DFT results

[PBEsol] tetragonal TiTaMo2 (P4/mmm), vanadium atom occupying a tantalum lattice site, 1/8 substitution: substitution energy = 0.25 eV
[MACE-MPA-0 (machine-learned potential)] hexagonal CrFeAs (P-62m), Ni_Cr, 1/9 substitution (remark: not the ground state): substitution energy = 0.14 eV
[HSE06] monoclinic LaRhSb2 (C2/m), Pd_Rh, 1/8 substitution (remark: doubtful: the cells may differ in a second way, such as a distortion that only some of them made, so their differences needn't come from the stated change): substitution energy = -0.29 eV
[MACE-MPA-0 (machine-learned potential)] C15 TiCr2, In_Ti, 1/8 substitution: substitution energy = 0.67 eV
[HSE06] orthorhombic Pb3O4 (lead tetroxide) (Pbam), Sc_Pb (site 2 of 2), 1/12 substitution: substitution energy = -4.56 eV
[SevenNet-0 (machine-learned potential)] A15 Ti3Ir (Pm-3n), Cu substituting for Ti, 1 in 24: substitution energy = 0.41 eV
[r2SCAN] cubic Laves phase LaPt2, Au_Pt, 1/16 substitution: substitution energy = 0.95 eV
[PET-OMat-S (machine-learned potential)] monoclinic AgZnGaS3 (Cm), Se_S (next to 1 Ag, 1 Ga and 2 Zn), 1/18 substitution: substitution energy = 0.23 eV
[MACE-MPA-0 (machine-learned potential)] orthorhombic MgZnRhO4 (Imma), Al_Zn, 1/4 substitution: substitution energy = -4.17 eV
[r²SCAN+D4] monoclinic GaAlNSb (Cc), C_N, 1/8 substitution (remark: doubtful: it includes the strain energy of another functional's geometry): substitution energy = 2.34 eV
[PBEsol] stannite Cu2HgSnTe4, Bi_Sn, 1/4 substitution: substitution energy = 0.76 eV
[PET-OMAD-S (machine-learned potential)] rhombohedral V2CS (R-3m), Se_S, 1/7 substitution: substitution energy = 0.82 eV